Crystal, Case, Method, Result
gaseous AgCl(N2), -, PBE0-D3(BJ), Ag-Cl distance (centre to ligand) 2.259 Å; Ag-N distance (centre to ligand) 2.097 Å; intrinsic atomic orbital charge on the central Ag 0.59 e; Bader charge on the central Ag 0.56 e
gaseous AgCl(N2)⁻, "doublet, in loosely held pieces, anion of: chloro(dinitrogen)silver", ωB97X-D3(BJ), Ag-Cl distance 2.466 Å; shortest Ag-N distance 4.071 Å
gaseous AgCl(CNMe), name: chloro(methyl isocyanide)silver, ωB97X-D3(BJ), Ag-Cl distance 2.281 Å; Ag-C distance (center to ligand) 2.036 Å; C-Ag-Cl angle 180 degrees
gaseous AgCl, name: silver monochloride, ωB97X-D3(BJ), Ag-Cl distance 2.292 Å